| Formula | Symmetry | System | Functional | Remark | Result |
|---|---|---|---|---|---|
| rock salt silver chloride | Fm-3m, cubic | +0.8% biaxial strain parallel to (111) | PBE+D3(BJ) | doubtful | hole conductivity effective mass (directional harmonic mean) 0.686 m₀ |
| RbNiMo2O8 | P-3m1 | - | r²SCAN | - | maximum spin magnetic moment on a single atom 1.240 μB |
| Sr2ZnWO6 | P21/c | - | GGA-PBEsol | - | calculated electronic band gap 3.01 eV |
| orthorhombic ZrAl2Sn | Pmm2, orthorhombic | [100] axis strained uniaxially by -2% | GGA-PBE | - | cell length a 3.015 Å; unit-cell edge length b 5.095 Å; c-axis length 5.208 Å; density 5.477 g/cc; d_max from Al to its first coordination shell 3.108 Å; avg. transverse strain εT 0.476 % |
| trigonal GaAlP2 | P3m1, trigonal | +3% strain along the [0001] axis, no transverse cell relaxation | GFN1-xTB (tight binding) | - | strain energy Es 8.467 meV per atom; longitudinal stress in uniaxial tension (+) or compression (−) 3.997 GPa |
| trigonal InGaAs2 | P3m1, trigonal | - | LDA | - | formation energy -0.23 eV atom⁻¹ |
| tetragonal La2RuAlO6 | P4/mmm, tetragonal | under an applied pressure of 9 GPa | GGA-PBEsol | - | total magnetic moment per atom 0.01 μB per atom |
| trigonal ScAlP2 | P3m1, trigonal | - | GGA-PBE | - | hole conductivity effective mass (directional harmonic mean) 2.366 m₀ |